{"compound": "NbTaWMo", "space_group": "Pmmm, no. 47", "method": "HSEsol", "density of states within about 0.2 eV of the Fermi level [states/eV per atom]": 0.597, "mean Fermi velocity [10⁵ m/s]": 7.343}
{"compound": "Mo3Co", "space_group": "Pm-3n", "method": "PBEsol", "density [g/cm³]": 10.20, "mean distance to the nearest neighbour [Å]": 2.488, "lattice constant a [Å]": 4.833, "mean distance from the Co site to its 12 nearest neighbours [Å]": 2.702}
{"compound": "RuSn₂", "space_group": "I4/mcm, no. 140", "system": "(110)-plane biaxial strain: -1%", "method": "optB88-vdW", "density of states within about 0.2 eV of the Fermi level [states/eV per atom]": 0.756, "energy relative to the unstrained cell [meV/atom]": 2.749, "mean in-plane stress, positive in tension [GPa]": -2.084}
{"compound": "Y₂NiMg", "space_group": "P4/mmm, no. 123", "method": "HSE06", "theoretical band gap [eV]": 0.0}
{"compound": "Mg₂Hg₃Se₃Te₂", "space_group": "R3m, no. 160", "system": "(0001)-plane biaxial strain: -3%", "method": "r²SCAN", "remark": "without LO-TO splitting", "top optical phonon [cm⁻¹]": 320}
{"compound": "B₄NP₃", "space_group": "P3m1, no. 156", "method": "GFN1-xTB (tight binding)", "remark": "without LO-TO splitting", "top optical phonon [cm⁻¹]": 917}
{"compound": "Y₂RuSi", "space_group": "Amm2, no. 38", "method": "r2SCAN+rVV10", "volume [Å³ per atom]": 22}
{"compound": "SnSi₄GeC₄", "space_group": "Cm, no. 8", "method": "r²SCAN", "lattice constant a [Å]": 17.38, "lattice constant b [Å]": 3.261, "lattice constant c [Å]": 4.786, "density [g/cm³]": 4.470, "mean distance to the nearest neighbour [Å]": 1.962, "β of the conventional cell [°]": 105.5}
{"compound": "Ti₅MoN₆", "space_group": "P6̄2m, no. 189", "method": "r²SCAN", "net moment [μB per atom]": 0.3}
{"compound": "Nb₅Pd", "space_group": "Cmmm, no. 65", "method": "r²SCAN", "lattice constant a [Å]": 4.660, "lattice constant b [Å]": 13.51, "lattice constant c [Å]": 3.319, "density [g/cm³]": 9.072, "mean distance to the nearest neighbour [Å]": 2.788, "shortest distance from Nb to its first shell of neighbours [Å]": 2.759}
{"compound": "SnHgTeSe", "space_group": "Cm, no. 8", "method": "PET-MAD-S 1.6 (machine-learned potential)", "volume [Å³ per atom]": 33}
{"compound": "GaO", "space_group": "Immm", "method": "r²SCAN", "theoretical band gap [eV]": 2.3}
{"compound": "silver orthotellurate", "space_group": "R3̄, no. 148", "method": "PBEsol", "remark": "doubtful: the gap is so narrow that the bands may be crossed or inverted", "theoretical smallest direct gap [eV]": 0.715}
{"compound": "Sn2C", "space_group": "Fm-3m", "method": "PBEsol+SOC", "remark": "without LO-TO splitting", "top optical phonon [cm⁻¹]": 123}
{"compound": "MgZn₄Te₅", "space_group": "I4̄m2, no. 119", "method": "N12-SX", "theoretical smallest direct gap [eV]": 2.364}
{"compound": "MgYAu₄", "space_group": "F4̄3m, no. 216", "method": "BEEF-vdW", "density of states within about 0.2 eV of the Fermi level [states/eV per atom]": 0.584, "shear modulus (Hill average) [GPa]": 26.10, "Young's modulus (Hill average) [GPa]": 71.59, "elastic constant C11 [GPa]": 116.2, "elastic constant C12 [GPa]": 81.03, "elastic constant C44 [GPa]": 33.99}